DFT results

water attack on B(OH)2–OSi(OH)3 with B–O bond rupture in the aqueous phase (molecular model of borosilicate glass), 6 further explicit waters, in pure water, associative path | PBE0-D3(BJ)/SMD//B3LYP-D4 (remark: this method missed its lab check) | free energy of activation ΔG_act (25 °C, max. rise from reactants or any prior minimum): 36.5 kJ mol⁻¹ | decadic logarithm of the Eyring–Polanyi rate per bond in s⁻¹ at 25 °C in neat water: 6.4
aqueous cleavage of the Si-O bond of Si-OH at a bridgehead of the cage Si(OSiH2O)3SiH (a cluster model of SiO2) by water (helped by H3PO4), 3 further explicit waters, etchant at 1 mol/L, an alternative to the lowest path found, associative path | ωB97M-V/SMD//B3LYP-D4 (remark: this method missed its lab check) | free energy of activation ΔG_act (25 °C, max. rise from reactants or any prior minimum): 84.3 kJ mol⁻¹